Simulation summary

formula	symmetry	case	method	E(compound) − E(competing-phase mixture) in DFT-LDA [meV/atom]
ZrOsP (zirconium osmium phosphide)	P-62m	compare: mixture	LDA against the same mixture	-22
PaB12	Fm-3m	compare: mixture	LDA against the same mixture	-59